DFT results

With BLYP+SOC, we obtain for a two-dimensional structure of Ca₂I₆Mn (space group P3̄1m) (1 ML) a net magnetization of 0.6 μB per atom.
Calculations on a neutral titanium-on-nickel antisite defect in AlNiRuTi (space group F4̄3m) (relative to the pure elements, supercell of 32 atoms) with r²SCAN yield an energy of formation of 0.7 eV.